First-principles data

[optB88-vdW//r2SCAN+rVV10] (-111) facet of monoclinic HfO2 bearing 2.3 terminal and 6.9 bridging chlorine atoms per square nanometer, reaction Cl* + HfCp(NMe2)3 → NMe2* + Hf(C5H5)Cl(NMe2)2 (HfCp(NMe2)3 = (cyclopentadienyl)tris(dimethylamido)hafnium), 1.31 nm² surface unit cell (remark: not checked against measurements; includes the strain of a crowded layer): reaction energy (from the separated reactants to the adsorbed products) = -0.91 eV, reaction energy (from the separated reactants to the separated products) = 0.00 eV, desorption energy of the gaseous product = 0.91 eV